DFT results

crystal  space group  theory  remark  E_mix (ref. BaW2O6 and BaMo2O6, both P-31m) [meV atom⁻¹]
BaMoWO6  P312, trigonal  SOGGA  doubtful: the cell and its end members may not have kept one structure  -35.42